With DFT (r2SCAN), we obtain for La2PdZn3Al4 (P-4m2, #115) an orbital-resolved DOS at EF for La 5d (eV⁻¹ per La atom) of 0.82, an orbital-resolved DOS at EF for La 4f (eV⁻¹ per La atom) of 0.073, an orbital-resolved DOS at EF for Pd 4d (eV⁻¹ per Pd atom) of 0.23, an orbital-resolved DOS at EF for Zn 3d (eV⁻¹ per Zn atom) of 0.014 and an orbital-resolved DOS at EF for Al 3p (eV⁻¹ per Al atom) of 0.35.
With DFT (r2SCAN), we obtain for Ag2CuAlO4 (P2/m, #10) an elastic constant C44 of 15.4 GPa, an elastic constant C55 of 15.5 GPa, an elastic constant C66 of 90.6 GPa, an elastic constant C15 of -0.5 GPa, an elastic constant C25 of 1.9 GPa and an elastic constant C35 of -0.1 GPa.
Calculations on WCo2Ni (P4/mmm, #123) with DFT (r2SCAN) yield a ΔHf of 0.1 eV per atom.
With DFT (r2SCAN), we obtain for Zr5AlPb3 (P6_3/mcm, #193) an interband part of Im ε(ω) at a photon energy of 3 eV of 14 and an interband part of Im ε(ω) at a photon energy of 5 eV of 13.